chromium diphosphide (CrP2) [P63/mmc]
functional: PET-OMat-S (machine-learned potential)
heat of formation: -0.3 eV atom⁻¹

Pb2AlNbO6 [I4/m]
functional: hybrid DFT (HSE06)
heat of formation: -2.2 eV atom⁻¹

RhNiAl2 [Cm]
functional: DFT (r2SCAN)
heat of formation: -0.8 eV atom⁻¹

CsAlC2S5O [P1]
functional: SevenNet-0 (machine-learned potential)
heat of formation: -0.5 eV atom⁻¹

CdZnTe2 [P3m1]
functional: TM
remark: doubtful: the cell isn't fully relaxed
heat of formation: -0.3 eV atom⁻¹

LaNi2PC [Cmcm]
functional: MACE-MPA-0 (machine-learned potential)
heat of formation: -0.4 eV atom⁻¹

Zn2GeTe4 [I-42m]
functional: DFT (r2SCAN)
heat of formation: -0.3 eV atom⁻¹

Ca3BrCl5 [Amm2]
functional: MS2
remark: doubtful: it includes the strain energy of another functional's geometry
heat of formation: -2.4 eV atom⁻¹

Al4PBiSb2 [P-4m2]
functional: hybrid DFT (HSE06)
heat of formation: -0.3 eV atom⁻¹

Ga7Al [P-6m2]
functional: PET-MAD-S 1.6 (machine-learned potential)
heat of formation: 0.1 eV atom⁻¹

molybdenum diboride (MoB2) [P63/mmc]
functional: rSCAN
remark: doubtful: it includes the strain energy of another functional's geometry
heat of formation: -0.5 eV atom⁻¹
measured: MoB2 (phase not stated): formation enthalpy -23 kcal/mol, or -0.332 eV/atom (298 K)

Mg4Sn3GeN8 [P1]
functional: DFT (LDA)
remark: doubtful: it includes the strain energy of another functional's geometry
heat of formation: -0.8 eV atom⁻¹